Formula	Symmetry	Case	Functional	Remark	Result
orthorhombic GeTi₃O₈	Immm	neutral titanium vacancy (VTi) (site 1 of 2), calculated in a cell of 36 atoms	DFT-r2SCAN	doubtful: the moment doesn't fit the electron count, so bands are partly filled on this k-mesh	net magnetic moment of the simulation cell (spin only) 3.779 μ_B; largest single-site spin moment (m_max) 0.661 μ_B
orthorhombic HfNBr	Pmmn	neutral nitrogen-on-bromine antisite (NBr), calculated in a cell of 24 atoms	DFT (LDA)	-	net magnetic moment of the simulation cell (spin only) 1.977 μ_B; largest single-site spin moment (m_max) 1.240 μ_B
trigonal Ge₇Si₅	P3m1	bismuth on the silicon site (BiSi) (site 4 of 5), 1/15 substitution	DFT (LDA)	doubtful	net magnetic moment of the simulation cell (spin only) 0.000 μ_B; largest single-site spin moment (m_max) 0.000 μ_B
cubic ordered Al₀.₇₅In₀.₂₅N	P-43m	iron on the indium site (FeIn), 1/4 substitution	DFT-r2SCAN	-	net magnetic moment of the simulation cell (spin only) 5 μ_B; largest single-site spin moment (m_max) 3.864 μ_B
M-type LuTaO4	C2/c	Sr substituting for Lu, 1 in 4	WC	doubtful: the moment doesn't fit the electron count, so bands are partly filled on this k-mesh	net magnetic moment of the simulation cell (spin only) 0.891 μ_B; largest single-site spin moment (m_max) 0.086 μ_B
cubic ordered NaBr₀.₂₅Cl₀.₇₅	Pm-3m	tellurium on the chlorine site (TeCl), 1/12 substitution	DFT (LDA)	-	net magnetic moment of the simulation cell (spin only) 0.999 μ_B; largest single-site spin moment (m_max) 0.397 μ_B
Na2PdC2	P-3m1	B substituting for C, under -1.2% of biaxial strain in the (0001) plane (on the ordered crystal's own axes), 16.7% B	BLYP	doubtful	net magnetic moment of the simulation cell (spin only) 0.239 μ_B; largest single-site spin moment (m_max) 0.052 μ_B
rhombohedral InAlO₃	R3c	lead on the indium site (PbIn), 1/8 substitution	PW91	-	net magnetic moment of the simulation cell (spin only) 0.926 μ_B; largest single-site spin moment (m_max) 0.229 μ_B
monoclinic ordered Mg₀.₂₅Zn₀.₇₅S	Pm	arsenic on the sulfur site (AsS) (site 1 of 4), 1/16 substitution	revTPSS	-	net magnetic moment of the simulation cell (spin only) 1 μ_B; largest single-site spin moment (m_max) 0.295 μ_B
alpha-Si₃N₄	P31c	neutral nitrogen vacancy (VN) (site 2 of 4), calculated in a cell of 28 atoms	PBE+D3(BJ)	-	net magnetic moment of the simulation cell (spin only) 0.999 μ_B; largest single-site spin moment (m_max) 0.104 μ_B
rhombohedral ScInAl₂O₆	R3	germanium on the aluminum site (GeAl) (site 1 of 2), 1/8 substitution	DFT-PBEsol	doubtful	net magnetic moment of the simulation cell (spin only) 0.297 μ_B; largest single-site spin moment (m_max) 0.026 μ_B
CrO3	Ama2	neutral O vacancy (site 2 of 3), 32-atom cell	r²SCAN+rVV10	-	net magnetic moment of the simulation cell (spin only) 2 μ_B
trigonal TiSnS₃Se	P3m1	neutral tin self-interstitial (Snᵢ), calculated in a cell of 24 atoms	DFT-r2SCAN	doubtful: the moment doesn't fit the electron count, so bands are partly filled on this k-mesh	net magnetic moment of the simulation cell (spin only) 1.46 μ_B; largest single-site spin moment (m_max) 0.462 μ_B
Cd3SeTe2	P63mc	neutral Cd vacancy (next to 4 Te), 36-atom cell	RPBE	doubtful: the moment doesn't fit the electron count, so bands are partly filled on this k-mesh	net magnetic moment of the simulation cell (spin only) 0.586 μ_B; largest single-site spin moment (m_max) 0.100 μ_B
InAlS3	P63/mmc	neutral In vacancy, 30-atom cell	DFT-PBE	doubtful: the moment doesn't fit the electron count, so bands are partly filled on this k-mesh	net magnetic moment of the simulation cell (spin only) 1.358 μ_B; largest single-site spin moment (m_max) 0.179 μ_B
GaSc2N3	P3m1	neutral Ga vacancy (site 1 of 2), 36-atom cell	r²SCAN+rVV10	-	net magnetic moment of the simulation cell (spin only) 3 μ_B; largest single-site spin moment (m_max) 0.636 μ_B
tetragonal CdCr₂Se₄	I4₁/amd	lead on the chromium site (PbCr), 1/8 substitution	PBE0	-	net magnetic moment of the simulation cell (spin only) 20 μ_B; largest single-site spin moment (m_max) 3.253 μ_B
InGa3Te2Se2	P3m1	neutral In-on-Te antisite (next to 3 Ga), 32-atom cell	PBE+D3(BJ)	doubtful	net magnetic moment of the simulation cell (spin only) 0.333 μ_B; largest single-site spin moment (m_max) 0.035 μ_B
trigonal ordered Si₀.₅Ge₀.₅	P3m1	phosphorus on the silicon site (PSi) (next to 3 Ge and 1 Si), 1/12 substitution	DFT-r2SCAN	doubtful: the moment doesn't fit the electron count, so bands are partly filled on this k-mesh	net magnetic moment of the simulation cell (spin only) 0.555 μ_B; largest single-site spin moment (m_max) 0.045 μ_B
monoclinic Li₃Al₂GaO₆	C2/m	neutral lithium vacancy (VLi) (site 1 of 2), calculated in a cell of 48 atoms	optB86b-vdW	doubtful: the moment doesn't fit the electron count, so bands are partly filled on this k-mesh	net magnetic moment of the simulation cell (spin only) 0.701 μ_B; largest single-site spin moment (m_max) 0.075 μ_B
orthorhombic TiGeO₄	Pnc2	aluminum on the titanium site (AlTi), 1/4 substitution	RPBE	-	net magnetic moment of the simulation cell (spin only) 0.999 μ_B; largest single-site spin moment (m_max) 0.128 μ_B
trigonal ordered GaTe₀.₂₅Se₀.₅S₀.₂₅	P3m1	neutral gallium vacancy (VGa) (site 3 of 4), calculated in a cell of 32 atoms	PBE+D3(BJ)	doubtful	net magnetic moment of the simulation cell (spin only) 0.333 μ_B; largest single-site spin moment (m_max) 0.056 μ_B
CsRbNi2Cl6	P-6m2	neutral F interstitial, 30-atom cell	DFT-r2SCAN	-	net magnetic moment of the simulation cell (spin only) 11 μ_B; largest single-site spin moment (m_max) 1.588 μ_B
hexagonal ordered AlSe₀.₅S₀.₅	P-6m2	neutral aluminum-on-selenium antisite (AlSe), calculated in a cell of 32 atoms	PBE+D3(BJ)	doubtful: the moment doesn't fit the electron count, so bands are partly filled on this k-mesh	net magnetic moment of the simulation cell (spin only) 0.789 μ_B; largest single-site spin moment (m_max) 0.037 μ_B
Hf2CoAuSn2	R3m	Ni substituting for Co, 1 in 4	DFT-PBEsol	doubtful	net magnetic moment of the simulation cell (spin only) 0.172 μ_B; largest single-site spin moment (m_max) 0.019 μ_B
half-Heusler YPtSb	-	neutral yttrium self-interstitial (Yᵢ), calculated in a cell of 48 atoms	DFT-r2SCAN	doubtful: the moment doesn't fit the electron count, so bands are partly filled on this k-mesh	net magnetic moment of the simulation cell (spin only) 1.664 μ_B; largest single-site spin moment (m_max) 0.305 μ_B
orthorhombic Ta₂O₅	Cmmm	nitrogen on the oxygen site (NO) (site 3 of 3), 20% N doping, +0.8% biaxial strain in the (001) plane	DFT-r2SCAN	-	net magnetic moment of the simulation cell (spin only) 1 μ_B; largest single-site spin moment (m_max) 0.569 μ_B
monoclinic InCu₇O₄	P2/m	neutral copper vacancy (VCu) (site 4 of 4), calculated in a cell of 24 atoms	mBJ	doubtful	net magnetic moment of the simulation cell (spin only) 0.102 μ_B; largest single-site spin moment (m_max) 0.014 μ_B
HfZrN2Cl2	-	neutral Hf vacancy in a sheet, 24-atom cell	DFT (LDA)	-	net magnetic moment of the simulation cell (spin only) 1.996 μ_B; largest single-site spin moment (m_max) 0.282 μ_B
monoclinic ordered Sn₀.₅Ge₀.₂₅Si₀.₂₅O₂	P2	neutral tin vacancy (VSn) (site 1 of 2), calculated in a cell of 48 atoms	DFT-r2SCAN	-	net magnetic moment of the simulation cell (spin only) 4 μ_B; largest single-site spin moment (m_max) 0.688 μ_B
rhombohedral ZnGeN₂	R-3m	neutral zinc vacancy (VZn), calculated in a cell of 28 atoms	DFT (LDA)	doubtful	net magnetic moment of the simulation cell (spin only) 0.323 μ_B; largest single-site spin moment (m_max) 0.027 μ_B
zinc-blende InP	F-43m	neutral P vacancy, 32-atom cell	DFT-HSE06	doubtful: differences from other cells or methods may come from unequal k-meshes, smearings or other settings	net magnetic moment of the simulation cell (spin only) 1 μ_B; largest single-site spin moment (m_max) 0.023 μ_B